{"compound": "BaPbZrNbO6", "space_group": "#139", "method": "MACE-MPA-0 (machine-learned potential)", "remark": "doubtful: the cell and its end members may not have kept one structure", "energy of mixing from BaPbNb2O6 and BaPbZr2O6 in the P4/mmm structure [meV/atom]": 5.732}